Calculated properties

Crystal, System, Functional, Remark, 0 K thermochemical limit for the reaction [eV]
electron-induced loss of a singly charged chlorine cation from gas-phase BCl2(O2CH) leaving neutral BCl(O2CH) and 2 free electrons, -, B2GP-PLYP-D3(BJ)//ωB97X-D3(BJ), not checked against measurements, 17.26
the gas-phase dissociative ionization e⁻ + CrOF → CrF⁺ + O + 2 e⁻, -, B2GP-PLYP-D3(BJ)//ωB97X-D3(BJ), not checked against measurements; spin-contaminated, 12.78
gas-phase dissociative ionization e⁻ + n-C3F7 → C2F4 + CF3⁺ + 2 e⁻, parent molecule: heptafluoropropyl radical, r2SCAN-D4//ωB97X-D3(BJ), not checked against measurements, 10.91
gas-phase DEA pathway from Al(SiH3)Cl to the fragment anion SiH3⁻ and its neutral counterpart AlCl, -, ωB97M-V//ωB97X-D3(BJ), not checked against measurements, -0.58
dipolar dissociation (DD) channel e⁻ + ScCl3(PH3) → Cl⁻ + [ScCl2(PH3)]⁺ + e⁻ (gas phase), -, PBE0-D3(BJ)//ωB97X-D3(BJ), not checked against measurements, 7.94
gas-phase ion-pair formation e⁻ + SeMe(iPr) → SeMe⁻ + iPr⁺ + e⁻, -, r2SCAN-D4//ωB97X-D3(BJ), not checked against measurements, 8.05
dipolar dissociation (DD) channel e⁻ + SnF2Br2 → Br⁻ + [SnF2Br]⁺ + e⁻ (gas phase), -, B2GP-PLYP-D3(BJ)//ωB97X-D3(BJ), not checked against measurements, 9.06
electron-induced loss of a singly charged oxygen cation from gas-phase MoO2Cl2(AsH3) leaving neutral MoOCl2(AsH3) and 2 free electrons, -, B2GP-PLYP-D3(BJ)//ωB97X-D3(BJ), not checked against measurements; a ground state's spin is unsure, 19.55